Computed values

Cu1 Te2 Y3 Zr3 (space group P-62m) / r²SCAN / resistivity × MFP, worst axis: 47.8 ×10⁻¹⁶ Ω m² / transport spin polarization: 7 %
As4 Ni3 Pd1 Ti1 Zr2 (space group Pm) / r²SCAN / resistivity × MFP, worst axis: 192 ×10⁻¹⁶ Ω m²
Ge1 Ir1 La1 P1 (space group P4/nmm) / r²SCAN / resistivity × MFP, worst axis: 25.2 ×10⁻¹⁶ Ω m²
Au2 Ba6 Pd1 (space group Pnnm) / r²SCAN / resistivity × MFP, worst axis: 71.1 ×10⁻¹⁶ Ω m²
Mo1 Nb1 (space group P4/nmm) / r²SCAN / resistivity × MFP, worst axis: 7.10 ×10⁻¹⁶ Ω m²
Cu1 Mn1 Ni2 (space group P4/mmm) / r²SCAN / resistivity × MFP, worst axis: 11.2 ×10⁻¹⁶ Ω m² / transport spin polarization: 61 %
Se7 Sn5 (space group C2/m) / r2SCAN+rVV10 / resistivity × MFP, worst axis: 262 ×10⁻¹⁶ Ω m²
Ba2RhPt4Sb3 (space group P-4m2) / r²SCAN / resistivity × MFP, worst axis: 34.7 ×10⁻¹⁶ Ω m² / transport spin polarization: 11 %